Computed values

With r²SCAN, we obtain for V solute at the Σ5(310)[001] STGB in bcc Mo (energetically preferred interstitial position, 0.78 nm² of boundary area per solute atom) (remark: this method missed its lab check) an E_seg vs. substitutional solute in bulk Mo (E_seg < 0: segregation favored) of 1.84 eV.
With r2SCAN on HSE06 geometries, we obtain for a pair made of a Ga substitutional on Al and a La substitutional on Al in alpha-Al2O3 (space group R-3c) (charge -1, spin 1/2, about C1 symmetry, nucleus: O with 3 Al at 1.84 to 1.97 Å, 2.28 Å from the atom with the most spin) (remark: this charge is never the stable one) a quadrupolar coupling constant χ of oxygen-17 of 2.77 MHz and a site spin magnetisation (Voronoi-cell integration) of 0.035 electrons.